Si3GeC6 (No. 8) by hybrid DFT (HSE06) -> shortest C–neighbor distance in the first coordination shell 1.611 Å, maximum first-shell C–neighbour separation r_max 1.917 Å
Sn3Si5GeC3 (No. 8) by DFT (r2SCAN) -> shortest C–neighbor distance in the first coordination shell 1.894 Å, maximum first-shell C–neighbour separation r_max 2.251 Å